DFT results

partially F-substituted Ge(100)-(2×1):Cl (one Cl per dimer atom, 1.6 Cl nm⁻² exchanged for F), surface area of 1.28 nm² per cell
functional: r2SCAN+rVV10
remark: from a provisional projection
mean ICOHP of the intact back bonds to Ge before the modification (surface Ge bonded to 1 F of the added atoms): -4.98 eV
mean ICOHP of the intact back bonds to Ge after the modification (surface Ge bonded to 1 F of the added atoms): -5.08 eV